| compound | symmetry | system | theory | remark | result | experimental value |
|---|---|---|---|---|---|---|
| Sn4Se5S3 | No. 8 | sheet, 3 layers thick | HSE06@PBE | doubtful | conduction band minimum below the vacuum level 5.04 eV | - |
| Ti2SeS | No. 44 | - | GGA-PBE | doubtful | electronic density of states near the Fermi level (within about 0.2 eV) 0.210 states/eV per atom | - |
| TiTaSi4 | Amm2 | (010) surface, 7.1 Å film | PET-OMat-S (machine-learned potential) | - | surface energy per unit area 1.84 J m⁻² | - |
| Ta3Nb3C2N4 | No. 8 | Si-for-C substitution (Si_C) (next to 4 Nb and 2 Ta), 16.7% Si substitution | r²SCAN | - | electronic density of states near the Fermi level (within about 0.4 eV) 0.343 states/eV per atom | - |
| Ga2AlP3 | Imm2 | (100) surface, 5.8 Å film | HSE06@PBE | - | calculated lowest direct bandgap 1.435 eV | - |
| SrAuSi3 | I4mm | In substituting for Au, 1 in 5 | GGA-PBEsol | - | lattice constant a 4.464 Å; lattice constant c 9.776 Å; average distance from the dopant site to its 5 nearest neighbors 2.671 Å; ΔV_atom/V_atom 2.398 % | - |
| GeSi15 | No. 38 | neutral Si monovacancy (V_Si) (site 6 of 8), 32 atoms/cell | GGA-PBE | - | calculated E_LUMO − E_HOMO 0.000 eV | - |
| CdI2-type VTe2 | - | - | optB86b-vdW | - | net magnetization 0.20 μB/atom | - |
| HgZn2SeTe2 | No. 44 | (100) face, 8.6 Å slab | PET-MAD-S 1.6 (machine-learned potential) | - | surface energy per unit area 0.28 J m⁻² | - |
| ZrWC | No. 156 | neutral W monovacancy (V_W), 27 atoms/cell | GGA-PBE | - | electronic density of states near the Fermi level (within about 0.4 eV) 0.564 states/eV per atom | - |
| InVC2 | No. 160 | (11-20) face, 6.8 Å slab | GGA-PBEsol | - | surface energy per unit area 1.67 J m⁻² | - |
| GeSi2O6 | C222 | - | GGA-PBEsol | - | electron effective mass 0.54 m₀ | - |
| Si2CGe | P3m1 | - | GGA-PBE | - | electronic density of states near the Fermi level (within about 0.2 eV) 0.130 states/eV per atom | - |
| SnO | - | In-for-Sn substitution (In_Sn) in a sheet, 25% In substitution | GGA-PBEsol | - | workfunction 4.61 eV | - |
| TaMo2ReS8 | No. 25 | neutral Mo self-interstitial (Mo_i), 24 atoms/cell | HSE | doubtful | net spin magnetic moment per cell 0.000 μ_B | - |
| zinc-blende GaAs | F-43m | (110) surface, 18.3 Å film | HSE06@PBE | - | calculated lowest direct bandgap 1.199 eV | bulk GaAs (F-43m): band gap 1.43 eV (bulk) |